r²SCAN+rVV10 predicts that HfSnPt2S8 (space group P2/m) (+2% biaxial strain parallel to (001)) has a volume of 21.2 Å^3/atom.

GGA-PBEsol predicts that strontium hexafluorozirconate (space group R-3) (remark: doubtful) has a harmonic average of the effective mass of holes over crystal directions of 6.077 m_e.

GGA-PBEsol predicts that Tl2ZnF4 (space group I4/mmm) has a calculated min. direct gap of 3.496 eV.

r²SCAN predicts that ZnPbSeTe (space group P3m1) has an electron effective mass m* of 0.45 m_e.